Calculated properties

Compound & Space group & Functional & Y-4d N(EF) per eV per Y atom & Sc-3d N(EF) per eV per Sc atom \\
\hline
YSc3 & #63 & r²SCAN & 0.79 & 0.78 \\